Calculated properties

InGeCrF₆ in P3, #143, [112̄0] axis strained uniaxially by -0.75%
functional: rVV10
average volume per atom: 16.4 A^3/atom

CsAgC2 in P42/mmc
functional: PBEsol+D3(BJ)
remark: doubtful: it relaxed to a cell whose proportions differ from the given one's by over 8%
average volume per atom: 27.2 A^3/atom